DFT results

1. Pd3Co2 (Cmmm), spins parallel: r2SCAN density of states within about 0.4 eV of the Fermi level 0.780 states/eV per atom, spin polarisation near the Fermi level -64.73 %, largest spin moment on one atom 2.199 μB
2. Pd12In3Sn (P4/mmm, #123): HSE06 density of states within about 0.4 eV of the Fermi level 0.481 states/eV per atom
3. TaNbW2Co8 (P3m1, #156): vdW-DF-cx density of states within about 0.4 eV of the Fermi level 1.490 states/eV per atom
4. In3Ga4N4As3 (R3m): PBEsol density of states within about 0.4 eV of the Fermi level 0.127 states/eV per atom
5. Ag2BiGaSe4 (P1, #1), P1 order: WC density of states within about 0.4 eV of the Fermi level 0.198 states/eV per atom
6. Co2Ni9As (P4/mmm, #123), -1.6% biaxial strain in the (001) plane: v2-sregTM density of states within about 0.4 eV of the Fermi level 1.044 states/eV per atom, spin polarisation near the Fermi level -60.36 %, largest spin moment on one atom 1.868 μB
7. Au9In4 (P-43m, #215), +3% biaxial strain in the (001) plane, other dimensions held: PBEsol density of states within about 0.4 eV of the Fermi level 0.252 states/eV per atom, energy relative to the unstrained cell 25.96 meV/atom, mean in-plane stress, positive in tension 6.715 GPa
8. Ti5Mo3C2N2 (C2), +4.5% shear strain between [100] and [010]: PBEsol density of states within about 0.4 eV of the Fermi level 0.637 states/eV per atom, energy relative to the unstrained cell 7.673 meV/atom, shear stress 4.499 GPa
9. Ta3Sc2S6 (R32, #155): OFR2 density of states within about 0.4 eV of the Fermi level 0.602 states/eV per atom
10. AgCr4MnSe8 (F-43m), -1.6% biaxial strain in the (001) plane: r2SCAN density of states within about 0.4 eV of the Fermi level 0.235 states/eV per atom, spin polarisation near the Fermi level 76.58 %, largest spin moment on one atom 4.103 μB
11. Li7Nb12N24 (P-1, #2): HSE06 density of states within about 0.4 eV of the Fermi level 0.113 states/eV per atom
12. Pt5Se9Te (Cm, #8), -2.4% uniaxial strain along [001]: rev-vdW-DF2 density of states within about 0.4 eV of the Fermi level 0.320 states/eV per atom, energy relative to the unstrained cell 2.736 meV/atom, uniaxial stress, positive in tension -1.704 GPa
13. BaMg2LaFe (Imma, #74), Imma order: r2SCAN density of states within about 0.4 eV of the Fermi level 0.706 states/eV per atom, energy relative to the P4/mmm order 54.38 meV/atom
14. Zr2RuCo (R-3m, #166): PBEsol (remark: not the ground state) density of states within about 0.4 eV of the Fermi level 0.763 states/eV per atom, largest spin moment on one atom 0.622 μB
15. HfMoSn2Se8 (C2/m, #12), -2.25% biaxial strain in the (010) plane: rev-vdW-DF2 density of states within about 0.4 eV of the Fermi level 0.501 states/eV per atom, spin polarisation near the Fermi level 2.68 %, largest spin moment on one atom 0.149 μB, energy relative to the unstrained cell 6.611 meV/atom, mean in-plane stress, positive in tension -1.929 GPa
16. HfTiIr4Zn2 (I-4m2, #119), -0.8% biaxial strain in the (001) plane: PBEsol density of states within about 0.4 eV of the Fermi level 0.354 states/eV per atom, energy relative to the unstrained cell 0.990 meV/atom, mean in-plane stress, positive in tension -0.890 GPa